First-principles data

adsorbed HCO on Rh(111) with preadsorbed C at 4.0 atoms/nm², 1.01 nm² surface supercell; rev-vdW-DF2; shortest C-Rh distance (adsorbate C, surface Rh): 2.11 Å; shortest O-Rh distance (adsorbate O, surface Rh): 2.09 Å; C-H bond length of the adsorbed species: 1.11 Å; C-O bond length of the adsorbed species: 1.28 Å